Simulation summary

compound; symmetry; system; theory; closest W···W contact [angstrom]; minimum interatomic distance r_min for W-Cu pairs [angstrom]; closest Cu···Cu contact [angstrom]
Cu; Fm-3m, no. 225; random substitution of copper by tungsten, 2.9 per 100 lattice sites; PBEsol; 2.43; 2.52; 2.44